r2SCAN+rVV10 on rescaled PBEsol geometries predicts that the step edge parallel to [0-11] (vicinal tilt toward (100)) between (211) terraces of cubic W (Im-3m) (single-layer height, without reconstruction) (remark: this method missed its lab check; run without spin, though a magnetic state lies lower; depends on the convention for the terraces' area, here their perpendicular projection) has an isolated-step energy per unit length (extrapolated from terrace widths of 4.6 to 15.5 Å) of 164.8 meV/Å.